{"formula": "cobalt disilicide (CoSi2)", "sg": "No. 225", "case": "Cu diffusing by the vacancy mechanism, replacing silicon, paired with a vacancy on the Si sublattice, rich limits from elemental solids or vacancy formation energy falling to zero, secondary compounds ignored", "xc": "RPBE on r2SCAN geometries", "remark": "the same calculation in r2SCAN missed its lab check; a structure wasn't relaxed in its final electronic state; diffusion in real samples may be far faster", "activation energy for diffusion including vacancy formation in the cobalt-rich limit [eV]": 2.54, "activation energy for diffusion including vacancy formation in the silicon-rich limit [eV]": 3.16}
{"formula": "reaction cyclo[CCCHCHCH]* → CCHCHCHC* on Si/Ti-terminated C54-TiSi2(131) (axes a < b < c)", "xc": "r2SCAN+rVV10//rev-vdW-DF2", "remark": "not checked against measurements", "ΔE_rxn (species adsorbed separately) [eV]": 0.45}
{"formula": "gas-phase dissociative electron attachment e⁻ + ZnMe(NCO) → Zn(NCO) + CH3⁻", "xc": "B2GP-PLYP-D3(BJ)//ωB97X-D3(BJ)", "remark": "not checked against measurements", "thermochemical threshold E_th(0 K) [eV]": 3.30}
{"formula": "reaction Al(iPr-amd)* → Al* + iPr-amd* on Al/Ni-terminated NiAl(110)", "case": "iPr-amd: N,N'-diisopropylacetamidinate", "xc": "optB88-vdW//rev-vdW-DF2", "remark": "this method puts whole depositions too far uphill", "ΔE_rxn (species adsorbed separately) [eV]": 1.28}
{"formula": "[Zn(CN)(H2O)5]⁺ dissolved in water", "case": "octahedral, singlet, ligand bound by 1 C; ligand, in any protonation state: cyanide", "xc": "B3LYP-D4/C-PCM with no outer waters", "Zn–C(ligand) bond length [Å]": 2.051, "shortest Zn–OH2 bond length [Å]": 2.172, "longest Zn–O(aqua) distance [Å]": 2.194}
{"formula": "copper dialuminide (CuAl2)", "sg": "No. 140", "case": "unsupported (100) film with a thickness of 0.8 nm, made, ordered fluorine adsorption at 3.5 atoms/nm² on the upper face of a slab of 8 atomic planes, each side ending in Al initially 1.09 Å from the Al plane beneath, conduction along [010] at 300 K", "xc": "RPBE on rescaled r2SCAN geometries", "remark": "not checked against measurements", "Sharvin conductance per unit width [G₀/nm]": 8.20, "specific ballistic conductance G_b/A [×10¹⁵ S/m²]": 0.779, "Sharvin conductance per unit area relative to the bulk value": 0.826, "conductivity relative to bulk at the same constant relaxation time": 0.687, "G_bal/G_bal,clean along the same crystal direction": 1.06}
{"formula": "amorphous Si3N4 film surface with NH2 and NH site densities of 4.3 and 4.3 nm⁻², respectively", "case": "reaction N-[C2H6ClSi]* + Hf(NMe2)4 → N-Hf(NMe2)3* + [C2H6ClSi]NMe2 (Hf(NMe2)4 = tetrakis(dimethylamido)hafnium) at a full inhibitor layer of dichlorodimethylsilane (bound by SiMe2Cl2 + H* → SiC2H6Cl* + HCl; 2.6 per nm²), less one molecule per cell,, simulation cell cross-section 1.16 nm²", "xc": "HSE06-D3(BJ)//r2SCAN+rVV10", "remark": "not checked against measurements; its edge-sharing tetrahedra may be unusually reactive; one patch of a glass that a learned potential made; the slab has a lower form", "reaction energy from the separated reactants to the adsorbed products [eV]": 1.69, "ΔE_rxn (separated reactants → separated products) [eV]": -0.09}
{"formula": "an O vacancy near the interface of SiO2 on GaN(1-100)", "case": "3.5 Å into the amorphous SiO2 from interface 2, at a site bonded to 2 Si", "xc": "r²SCAN", "remark": "one site in one model; a metastable level in HSE06; the same calculation in HSE06 missed its lab check", "defect transition level (+2/+1) above E_V of GaN [eV]": 1.94, "defect transition level (+1/0) above E_V of GaN [eV]": 0.99}
{"formula": "wet-etch step in which aqueous HF and H3O⁺ together break the Ge-O bond of the SiGe oxide model Ge(OH)3-OSi(OH)3", "case": "associative mechanism, 3 additional explicit waters, preformed etchant complex at 1 mol/L", "xc": "LC-ωPBE-D3(BJ)/SMD//B3LYP-D4", "remark": "this method missed its lab check; the change with temperature is unreliable", "lg(k/s⁻¹) per bond from Eyring theory at 80 °C and c(preassociated etchant) = 1 mol/L": 5.6}
{"formula": "perovskite BaTiO3 with 6 Sn for Ti in 8 formula units", "case": "one quasi-random cell, stress-free, space group P4mm, pseudocubic axes a ≤ b ≤ c", "xc": "PBEsol on r2SCAN+rVV10 geometries", "remark": "this method missed its lab check", "optical relative permittivity parallel to a": 5.04, "optical dielectric constant along the b axis": 5.04, "high-frequency dielectric constant along c": 4.89}
{"formula": "Hf in place of one Ti atom 4.0 Å below the Al-terminated Al3Ti(110) surface", "xc": "BEEF-vdW on rescaled rev-vdW-DF2 geometries", "remark": "the same calculation in rev-vdW-DF2 missed its lab check on pure metals; run without spin, though it may be magnetic", "substitutional energy of Hf at the Ti site (μ_Hf and μ_Ti from the pure solids) [eV]": 0.15}
{"formula": "Os(acac)3 crystal", "case": "molecular crystal, SG P21/c, 4 f.u./primitive cell, hypothetical packing from the Ru analog, disordered structure modeled as ordered", "xc": "rev-vdW-DF2", "remark": "this method missed its lab check on differences between like compounds; this functional's sublimation energies depend on the pseudopotentials", "electronic sublimation energy (no vibrational corrections) [kJ/mol]": 145.9, "enthalpy of sublimation at 298 K, estimated as the static sublimation energy minus 2RT [kJ/mol]": 141.0, "static sublimation energy without molecular relaxation [kJ/mol]": 153.3, "energy change upon gas-phase geometry optimization of a molecule extracted from the crystal [kJ/mol]": -7.4}
{"formula": "bare Si(001)-(2×1) surface, biaxial strain −1.5%", "case": "reaction As (adatom) + Si (top layer) → As (top layer) + Si (adatom) (an adatom's exchange into the top layer), periodic surface cell, 2.29 nm²", "xc": "RPBE//r2SCAN+rVV10", "remark": "not checked against measurements", "ΔE_rxn [eV]": -0.02, "reaction energy into the product at the optimal site identified [eV]": -0.34}
{"formula": "indium gallium zinc oxide (InGaZnO4)", "sg": "No. 10", "case": "Zn–Ga complex (Zn_Ga–Ga_Zn), Ga and Zn ordered in rows, charge +1, spin 1/2, about C1 symmetry, nucleus: Zn with 4 O at 1.95 to 2.04 Å, 2.04 Å from the atom with the most spin", "xc": "r2SCAN on HSE06 geometries", "zinc-67 nuclear quadrupole coupling constant (NQCC) [MHz]": 12.8, "Voronoi spin population of the atom [electrons]": 0.009}
{"formula": "the fifth transition state in the aqueous cleavage of the Si-O bond of Si(NH2)2(OH)-OSiH3 (a cluster model of silicon oxynitride) by acid hydrolysis with H3O⁺", "case": "3 further explicit waters, etchant at 1 mol/L, associative path; at this point: 3 H transfers", "xc": "B3LYP-D4/C-PCM", "length of the Si–O bond to the leaving group [Å]": 1.788, "absolute value of the imaginary frequency [cm⁻¹]": 526}
{"formula": "amorphous In-Ga-Zn oxide (In:Ga:Zn = 2:1:2)", "case": "O atom (bonded to 1 In, 1 Ga and 2 Zn; 2.50 Å from the defect) at interstitial H (charge -1; as H on metal; nearest metals Zn at 1.8 Å, In at 1.8 Å, Zn at 3.0 Å, Ga at 3.0 Å and In at 3.0 Å)", "xc": "r²SCAN", "remark": "such values missed their lab check; a learned potential made the glass; usually not the lowest form at this charge; includes a lasting rearrangement of the glass", "NQCC C_Q for ¹⁷O [MHz]": 3.17, "quadrupolar asymmetry parameter η_Q": 0.70}
{"formula": "Rh_n cluster (n = 4) on a clean wurtzite ZnO(10-10) slab", "case": "most stable configuration found, no reaction with the surface", "xc": "HSE06+D3(BJ)//r2SCAN+rVV10", "remark": "the same calculation in r2SCAN+rVV10 missed its lab check; its magnetic state differs between methods", "cluster binding energy per atom vs. separated adatoms on the surface (positive = bound) [eV]": 1.08, "mean adsorption energy per atom relative to free atoms (positive = exothermic) [eV]": 3.07}
{"formula": "amorphous TiO2 with 4.1 OH per nm²", "case": "reaction O-H* + Ru(tmm)(CO)3 → O-Ru(CO)3(tmm·H)* (Ru(tmm)(CO)3 = tricarbonyl(trimethylenemethane)ruthenium) at a full inhibitor layer of pyridine (bound by pyridine + H* → C5H6N*; 1.4 per nm²), less one molecule per cell,, 1.46 nm² cell, gas at 10 Pa", "xc": "transition-state theory on HSE06-D3(BJ)//r2SCAN+rVV10", "remark": "not checked against measurements; one patch of a glass that a learned potential made; with estimated vibrations", "Arrhenius activation energy of the reaction from the adsorbed state at 250 °C [eV]": 0.95, "lg(k/s⁻¹) for the reaction starting from the adsorbed state, 250 °C": 3.5, "base-10 logarithm of the reverse rate coefficient in s⁻¹ at 250 °C": 2.4, "log10 of the site-normalised forward rate (s⁻¹) at 250 °C, reverse step neglected": -3.4}
{"formula": "clean (010)-oriented NiSi surface (Pnma convention, b shorter than a and c)", "case": "In atom (bonded to Ni of the surface) of reacted InCl3 (split into In (on Ni) and 3 × Cl (on Si)), θ = 0.89 nm⁻²", "xc": "PBEsol ΔSCF on r2SCAN+rVV10 geometries", "remark": "its lab check passed, but had no case like this; the thin slab distorts; the surface is metastable, as it has a lower form; its calibration, in a metal, may not carry over; other products may be lower", "In 3d5/2 BE (vs. E_F, one-point calibration to experiment) [eV]": 444.33}
{"formula": "monoclinic gallia", "case": "interstitial Si atom", "xc": "r2SCAN with HSE06 band edges + a hydrogenic model with r2SCAN's band mass", "remark": "a lower state may be missing; the host's gap may be too narrow", "(2+/+) CTL above the VBM [eV]": 4.08, "(2+/+) CTL below the CBM [eV]": 0.12, "(+/0) CTL above the VBM [eV]": 4.17, "(+/0) CTL below the CBM [eV]": 0.03}
{"formula": "Mo(110), with half a layer of O in threefold hollows (2×1)", "case": "surface Mo atom (bonded to H, O and 10 Mo; 1.1 Å below the adsorbate-free surface's top heavy atom) beside the adsorbed product of the step NH3 → NH2* + H* (NH3 dissociates at a bond to H), coverage 0.89 per nm²", "xc": "PBEsol ΔSCF on r2SCAN+rVV10 geometries", "remark": "the product may have lower forms", "Mo 3d5/2 BE (vs. E_F, one-point calibration to experiment) [eV]": 228.05, "Mo 3d5/2 BE shift from the substrate signal [eV]": 0.15}
{"formula": "α-arsenic(III) selenide", "case": "interstitial H atom, Δμ_i = 0 for all elements, relative to the elemental phases", "xc": "r2SCAN+rVV10 with HSE06 band edges", "remark": "a lower state may be missing; not checked against measurements", "defect formation energy at mid-gap [eV]": 0.77, "equilibrium charge state for a mid-gap Fermi level [e]": 1}
{"formula": "methylated amorphous SiO2 with 2.8 Si-CH3/nm² and 1.4 OH/nm² (model of SiOCH)", "case": "reaction O-H* + EtI → O-C2H5* + HI (EtI = iodoethane), simulation cell cross-section 1.45 nm²", "xc": "r2SCAN+rVV10", "remark": "this method missed its lab check on barriers; one patch of a glass that a learned potential made; the slab may have a lower form", "reaction barrier from the adsorbed state [eV]": 2.09, "ΔE_TS (vs. separated reactants) [eV]": 1.55}
{"formula": "non-crystalline Al2O3 with 7.2 surface OH groups per square nanometer", "case": "reaction Mo(CO)6 → Mo(CO)5* + CO at a full inhibitor layer of hexanethiol (bound by HexSH + OH* → C6H13S* + H2O; 4.5 per nm²), surface cell area 1.11 nm², p = 10 Pa", "xc": "transition-state theory on HSE06-D3(BJ)//r2SCAN+rVV10", "remark": "not checked against measurements; from a constrained structure, not a true saddle; one patch of a glass that a learned potential made; the final products' energy is unknown; the slab has a lower form; with estimated vibrations", "log10(r_net / s⁻¹) per site at 150 °C, competing reactions neglected": -59.0, "log10(r_net / s⁻¹) per site at 250 °C, competing reactions neglected": -47.8, "log10(r_net / s⁻¹) per site at 350 °C, competing reactions neglected": -40.1}